Q: What does r2SCAN+D3(BJ) give for Bi3 In1 S6 in No. 160 (at 1 GPa)?
A: The theoretical band gap is 1.09 eV.

Task: estimate the GW (G0W0@PBE) result for Mg1 O3 Sn1 in No. 99.
Answer: theoretical min. direct gap 2.781 eV

Task: estimate the HLE17 result for Hf2 In1 Ti2 in No. 47 (-1% biaxial strain in the (001) plane).
Answer: DOS within ~0.2 eV of EF 1.440 states/eV per atom

Task: estimate the HISS result for F2 Fe1 in No. 139 (remark: doubtful).
Answer: theoretical band gap 5.27 eV